Calculated properties

PBE predicts that AgCl6CsKSb (F-43m) has a mass density of 3.272 g/cc, a mean nearest-neighbor separation of 2.898 angstrom, a length of lattice vector a of 10.76 angstrom, a mean nearest-neighbour (NN) distance of cesium for a coordination number of 12 of 3.806 angstrom and a mean nearest-neighbour (NN) distance of potassium for a coordination number of 12 of 3.806 angstrom.
PBE predicts that ordered LiTa0.75Nb0.25O3 (R3) has a mass density of 6.550 g/cc, a mean nearest-neighbor separation of 1.948 angstrom, a length of lattice vector a of 5.191 angstrom, a unit-cell parameter c of 27.88 angstrom, a mean nearest-neighbour (NN) distance of tantalum for a coordination number of 6 of 2.010 angstrom and a mean nearest-neighbour (NN) distance of niobium for a coordination number of 6 of 2.008 angstrom.
PBEsol gives AuLiPb8Rh2 (P422) a mass density of 12.61 g/cc, a mean nearest-neighbor separation of 2.905 angstrom, a length of lattice vector a of 6.883 angstrom, a unit-cell parameter c of 5.746 angstrom, a mean nearest-neighbour (NN) distance of gold for a coordination number of 10 of 2.960 angstrom and a mean nearest-neighbour (NN) distance of lithium for a coordination number of 10 of 2.911 angstrom.
PBEsol gives ordered Ge0.5Sn0.5O2 (C2) a mass density of 3.797 g/cc, a mean nearest-neighbor separation of 1.835 angstrom, a length of lattice vector a of 9.141 angstrom, a b of 5.312 angstrom, a unit-cell parameter c of 9.201 angstrom and a β (conventional cell) of 91.42 degrees.